## initially bare Cu(100), after adsorbing 3.9 Cl per nm², 1.01 nm² cell
r2SCAN+rVV10 results
remark: from a provisional projection
⟨ICOHP⟩ of intact Cu–Cu back bonds, before modification, surface Cu sites taking up 1 added Cl: -0.91 eV
final-state average ICOHP of the unbroken back bonds to Cu of surface Cu atoms having 1 added Cl neighbours: -0.86 eV